| Crystal | Symmetry | System | Functional | Remark | Initial-state chemical shift of the molybdenum 3d binding energy for one atom 4.0 Å from the centre of the defect, referenced to the perfect lattice [eV] | Initial-state chemical shift of the sulfur 2p binding energy for one atom 4.1 Å from the centre of the defect, referenced to the perfect lattice [eV] | Initial-state S 2p core-level binding-energy shift relative to the perfect crystal, averaged over 2 atoms 4.2 Å from the defect center [eV] | Initial-state chemical shift of the sulfur 2p binding energy for one atom 4.8 Å from the centre of the defect, referenced to the perfect lattice [eV] | Initial-state chemical shift of the molybdenum 3d binding energy for one atom 5.3 Å from the centre of the defect, referenced to the perfect lattice [eV] |
|---|---|---|---|---|---|---|---|---|---|
| molybdenite (MoS2) | P6_3/mmc, No. 194 | rhenium–selenium complex (Re_Mo–Se_S), 2H phase, at the experimental lattice parameters, q = -1 | r²SCAN | such values missed their lab check, which had only other elements | -0.29 | -0.24 | -0.34 | -0.36 | -0.48 |